Simulation summary

r2SCAN predicts that orthorhombic IrSbS3 (Pnma) has a G of 38 GPa and a Young's modulus of 93 GPa.

r2SCAN+rVV10 gives orthorhombic Ru8Zn3Te19 (Cmc2_1) a G of 56 GPa and a Young's modulus of 143 GPa.